zinc oxide, O-site Br, charge +1, no free-carrier scattering, 1e20 defects/cm³ by HSE06 (partly with r2SCAN force constants) + T-matrix and Boltzmann transport (remark: the same calculation in r2SCAN missed its lab check on dopants that give free carriers) -> average phonon-defect scattering rate at 1.5 THz due to the mass difference only 0.87 ns⁻¹, average phonon-defect scattering rate at 2 THz due to the mass difference only 3.3 ns⁻¹, average phonon-defect scattering rate at 3 THz due to the mass difference only 20 ns⁻¹, average phonon-defect scattering rate at 4 THz due to the mass difference only 11 ns⁻¹